DFT results

[DFT-HSE06] RhNi2Mg3 (P4/mmm): lowest optical phonon at the zone centre (negative if imaginary) = 116.0 cm⁻¹
[DFT-PBEsol] Al4P3As (P-4m2), +2% (001) biaxial strain: lowest optical phonon at the zone centre (negative if imaginary) = 95.52 cm⁻¹
[DFT-PBEsol] Ti6PtAl (Pm-3): lowest optical phonon at the zone centre (negative if imaginary) = 124.6 cm⁻¹
[PBEsol+D3(BJ)] AgZn2InSe4 (I-42m): lowest optical phonon at the zone centre (negative if imaginary) = 39.86 cm⁻¹
[DFT-PBEsol] NbWTiC3 (Amm2): lowest optical phonon at the zone centre (negative if imaginary) = 108.3 cm⁻¹
[rVV10] C3BrN (P21/m) (remark: doubtful: it relaxed to a cell whose proportions differ from the given one's by over 8%): lowest optical phonon at the zone centre (negative if imaginary) = 39.85 cm⁻¹
[DFT-PBEsol] TiNb2WN4 (Pmm2): lowest optical phonon at the zone centre (negative if imaginary) = 159.9 cm⁻¹, electron-phonon coupling constant λ = 0.182, electrons' mean free path at 300 K = 12.37 nm
[MACE-MPA-0+D3(BJ) (machine-learned potential)] BaB2HfO6 (R-3), [11-20] axis strained uniaxially by +2%: lowest optical phonon at the zone centre (negative if imaginary) = 74.75 cm⁻¹